Calculated properties

Within rVV10, In$_2$GaP$_3$ (I$\bar{4}$m2) ((110) plane strained biaxially by -3%) is found to have a harmonic average of the effective mass of holes over crystal directions of 0.150 m₀. Within mBJ, Ba$_2$ZrSnO$_6$ (P4/mmm) ((001) plane strained biaxially by +1.2%) is found to have a harmonic average of the effective mass of holes over crystal directions of 1.808 m₀. Within PW91, a two-dimensional (2D) nanosheet of indium(II) sulfide is found to have a harmonic average of the effective mass of holes over crystal directions of 0.577 m₀. MoSeTe (R3m) (+4.5% shear, axes [1$\bar{1}$00] and [0001]) was studied in PW91, where its harmonic average of the effective mass of holes over crystal directions equals 1.030 m₀. Within DFT-PBEsol, SnGeN2 (Ima2) (+1.5% biaxial strain in the (001) plane) is found to have a harmonic average of the effective mass of holes over crystal directions of 0.579 m₀, a strain energy of 3.971 meV atom⁻¹ and a mean biaxial stress (tension positive) of 3.382 GPa. Within DFT-PBEsol, YSc$_3$Ga$_3$N$_7$ (R3m) is found to have a harmonic average of the effective mass of holes over crystal directions of 0.610 m₀. In$_3$P$_2$As (Pmm2) was studied in mBJ, where its harmonic average of the effective mass of holes over crystal directions equals 0.219 m₀. Within DFT-PBEsol, GaAl$_2$As$_3$ (Imm2) is found to have a harmonic average of the effective mass of holes over crystal directions of 0.182 m₀. Within DFT-PBE, Cd$_5$Se$_2$Te$_3$ (I$\bar{4}$m2) (external pressure of 2 GPa) is found to have a harmonic average of the effective mass of holes over crystal directions of 0.145 m₀. In the lab, TiO2 (anatase, I41/amd) shows a hole mass of 0.8 m_e. Within DFT-PBEsol, baddeleyite titanium(IV) oxide (remark: doubtful) is found to have a harmonic average of the effective mass of holes over crystal directions of 1.484 m₀. LuAl$_3$O$_6$ (R3) was studied in DFT-PBE (remark: doubtful), where its harmonic average of the effective mass of holes over crystal directions equals 2.394 m₀. MgZn$_3$O$_4$ (Pmm2) ((001) plane strained biaxially by +0.75%) was studied in DFT-PBE (remark: doubtful), where its harmonic average of the effective mass of holes over crystal directions equals 0.598 m₀. dicesium trisulfide (Cmc2$_1$) was studied in DFT-PBEsol, where its harmonic average of the effective mass of holes over crystal directions equals 3.022 m₀. Within DFT-PBE, hafnium titanate (P$\bar{3}$m1) is found to have a harmonic average of the effective mass of holes over crystal directions of 1.429 m₀. Within DFT (r2SCAN), SnSiO$_4$ (P2$_1$) (remark: doubtful) is found to have a harmonic average of the effective mass of holes over crystal directions of 4.746 m₀. Within r²SCAN+rVV10, Sn3SSeTe (P3m1) (remark: doubtful) is found to have a harmonic average of the effective mass of holes over crystal directions of 0.199 m₀.